Computed values

[rev-vdW-DF2//r2SCAN+rVV10] OH-terminated amorphous Al2O3 (7.2 OH nm⁻²), reaction O-H* + AlMe2(OiPr) → O-AlMe(OiPr)* + CH4 (AlMe2(OiPr) = isopropoxodimethylaluminium) at a full inhibitor layer of aniline (bound by aniline + OH* → C6H6N* + H2O; 4.5 per nm²), less one molecule per cell,, slab cell with a surface area of 1.11 nm² (remark: not checked against measurements; one patch of a glass that a learned potential made; other bonds change too; the slab has a lower form): energy change of reaction from isolated reactants to adsorbed products = -1.05 eV, reaction energy from the separated reactants to the separated products = -2.17 eV
[optB88-vdW//r2SCAN+rVV10] a-Si3N4 with 4.3 NH2/nm² and 4.3 NH/nm², reaction Ru(C6H6)(chd) → Ru(C6H6)* + chd (Ru(C6H6)(chd) = (benzene)(1,3-cyclohexadiene)ruthenium), slab cell with a surface area of 1.16 nm² (remark: not checked against measurements; its edge-sharing tetrahedra may be unusually reactive; one patch of a glass that a learned potential made; the slab has a lower form): reaction energy from the separated reactants to the separated products = 1.55 eV
[optB88-vdW//r2SCAN+rVV10] clean (100)-oriented TiN surface, reaction Ru(tmm)(CO)3 → Ru(tmm)(CO)2* + CO* (Ru(tmm)(CO)3 = tricarbonyl(trimethylenemethane)ruthenium) at a full inhibitor layer of acetic acid (bound by AcOH → C2H3O2* + ½ H2; 5.6 per nm²), less one molecule per cell,, slab cell with a surface area of 1.78 nm² (remark: not checked against measurements): energy change of reaction from isolated reactants to adsorbed products = -0.23 eV
[RPBE//rev-vdW-DF2] CF2* dissociation to CF* + F* at the (211) surface of iridium (remark: not checked against measurements): Δ_rE for separately adsorbed species = -0.51 eV
[HSE06-D3(BJ)//r2SCAN+rVV10 with a ωB97M-V cluster correction] amorphous SiO2 with 4.1 Si-CH3 per nm², etch step (*O)2Si(CH3)2 + HF(g) + H2O(g) → (*O)SiF(CH3)2 + *OH + H2O(g) (HF breaking the Si-O back bond, with H2O as the proton's relay), at the Si that starts bonded to O at 1.64, O at 1.65, C at 1.84 and C at 1.85 Å, whose 1.65 Å bond breaks, 1.45 nm² cell (remark: not checked against measurements; may include the release of crowding strain; one patch of a glass that a learned potential made; one site of one small amorphous model): reaction energy from separated reactants to separated products = -0.63 eV, E(adsorbed products) − E(separated reactants) = -0.82 eV
[RPBE//rev-vdW-DF2] the reaction CHNH2* → NH2* + CH* on Al-terminated RuAl(100) (remark: not checked against measurements): Δ_rE for separately adsorbed species = -0.89 eV
[optB88-vdW//rev-vdW-DF2] CH3CHOH* dissociation to CH3COH* + H* at the (111) surface of rhodium (remark: not checked against measurements): Δ_rE for separately adsorbed species = -0.25 eV
[rev-vdW-DF2//r2SCAN+rVV10] pristine Mo(110), reaction C2H5S* → C2H5* + S* at a full inhibitor layer of diethyl sulfide (bound by Et2S → C2H5S* + C2H5*; 2.6 per nm²), slab cell with a surface area of 1.54 nm² (remark: r2SCAN+rVV10 missed its lab check on layers' densities and losses; other bonds change too; the products may lie far above their lowest places; the reference surface relaxed to a lower form): energy of reaction to the adsorbed products = -0.44 eV
[r2SCAN+rVV10//rev-vdW-DF2] the reaction SiH2Cl* → SiHCl* + H* on Si-terminated PtSi(011) (axes b < a < c) (remark: not checked against measurements): Δ_rE for separately adsorbed species = -0.35 eV
[RPBE//rev-vdW-DF2] formation of cyclo[CH2CH2CH2CH2CH2CH]* and H* from cyclo[CH2CH2CH2CH2CH2CH2]* on the Ru(10-15) facet (remark: not checked against measurements): Δ_rE for separately adsorbed species = -0.02 eV
[RPBE//rev-vdW-DF2] the reaction Al(CH3CH(CH3)O)(N(CH3)2)2* → Al(N(CH3)2)2* + CH3CH(CH3)O* on Al-terminated γ-TiAl(110) (remark: this method puts whole depositions too far uphill): Δ_rE for separately adsorbed species = -0.18 eV
[r2SCAN+rVV10//rev-vdW-DF2] the reaction WO2Cl* → WO2* + Cl* on W(110) (remark: this method puts whole depositions too far uphill): Δ_rE for separately adsorbed species = -0.53 eV
[rev-vdW-DF2//r2SCAN+rVV10] OH-terminated amorphous Ta2O5 (4.7 OH nm⁻²), reaction [C4H12NSi]* + Ru(tmm)(CO)3 → [C4H12NSi]Ru(tmm)(CO)2* + CO (Ru(tmm)(CO)3 = tricarbonyl(trimethylenemethane)ruthenium) at a full inhibitor layer of bis(dimethylamino)dimethylsilane (bound by SiMe2(NMe2)2 + H* → SiC4H12N* + C2H7N; 3.1 per nm²), less one molecule per cell,, slab cell with a surface area of 1.27 nm² (remark: not checked against measurements; one patch of a glass that a learned potential made; the slab has a lower form): energy change of reaction from isolated reactants to adsorbed products = 0.83 eV, reaction energy from the separated reactants to the separated products = 0.84 eV
[RPBE//rev-vdW-DF2] decomposition of adsorbed COOH to adsorbed CO and adsorbed OH on Co/Si-terminated CoSi2(110) (remark: not checked against measurements): Δ_rE for separately adsorbed species = -1.17 eV
[RPBE//rev-vdW-DF2] reaction Ni(CH3N(CH3)CH2C(CH3)O)(dmap)* → Ni(dmap)* + CH3N(CH3)CH2C(CH3)O* on Ni(111), dmap: 1-dimethylamino-2-propoxide (remark: this method puts whole depositions too far uphill): Δ_rE for separately adsorbed species = -0.53 eV
[optB88-vdW//rev-vdW-DF2] CH3NCH* dissociation into CH3N* and CH* on Co(0001) (remark: not checked against measurements): Δ_rE for separately adsorbed species = -0.42 eV
[r2SCAN+rVV10//rev-vdW-DF2] the reaction SiH2F2* → SiH2F* + F* on Si-terminated hexagonal MoSi2(10-11) (remark: not checked against measurements; the surface itself rearranges; a pose with a barely broken bond is lower): Δ_rE for separately adsorbed species = -0.48 eV
[RPBE//rev-vdW-DF2] Ta(NH2)Cl2* dissociation to Ta(NH2)Cl* + Cl* over ε-TaN(10-11) with N termination (remark: this method puts whole depositions too far uphill): Δ_rE for separately adsorbed species = -0.57 eV
[r2SCAN+rVV10//rev-vdW-DF2] elementary step AlH(CH3)2Br* + * → Al(CH3)2Br* + H* on Al3Ta(110) with Al termination (remark: this method puts whole depositions too far uphill): Δ_rE for separately adsorbed species = -0.09 eV
[r2SCAN+rVV10] MgCl2(10-14), ligand transfer Cl* + H(Me2amd) → Me2amd* + HCl (Me2amd = N,N'-dimethylacetamidinate), which hands Me2amd to a top Mg atom (originally bonded to 5 Cl), 1.56 nm² cell (remark: not checked against measurements; the product has a lower form): reaction energy from the separated reactants to the separated products = 0.99 eV, product desorption energy = 0.61 eV
[r2SCAN+rVV10] H-passivated Ge(001)-(2×1) with +1.5% biaxial in-plane strain, reaction H* + H* → H2(g) (recombinative desorption) at the two atoms of one dimer (Ge-H and Ge-H), lateral cell area of 2.64 nm² (remark: not checked against measurements): energy of reaction to the separated products = 1.40 eV, pre-desorption reaction energy (to adsorbed products) = 1.35 eV, desorption energy of the gaseous product = 0.05 eV
[RPBE//r2SCAN+rVV10] otherwise unpassivated Ge(001)-(2×1), reaction H* + H* → H2(g) (recombinative desorption) at the two atoms of one dimer (Ge-H and Sn-H), lateral cell area of 2.56 nm² (remark: not checked against measurements; the surface rearranged as it relaxed): energy of reaction to the separated products = 0.32 eV, pre-desorption reaction energy (to adsorbed products) = 0.34 eV, desorption energy of the gaseous product = -0.02 eV
[r2SCAN+rVV10//rev-vdW-DF2] bond-breaking step that turns adsorbed OSiO into adsorbed SiO plus oxygen adatom on Al/Co-terminated CoAl(110) (remark: not checked against measurements; the slab's lower magnetic state isn't used): Δ_rE for separately adsorbed species = 0.01 eV
[r2SCAN+rVV10//rev-vdW-DF2] cyclo[CH2CH2CH2CH2CH]* -> cyclo[CH2CH2CH2CHCH]* + H* on Si-terminated TaSi2(10-12) (remark: not checked against measurements): Δ_rE for separately adsorbed species = 0.18 eV